Simulation summary

Formula; Space group; System; Theory; Result
CsLaS₂; R3̄m; under biaxial strain of +1.6% in the (112̄0) plane; GGA-PBEsol; "energy relative to the unstrained cell 3.767 meV/atom; mean in-plane stress, positive in tension 1.217 GPa"
Co₃Si; Pm3̄m; non-spin-polarized; HSE12s; density of states within about 0.4 eV of the Fermi level 0.775 states/eV per atom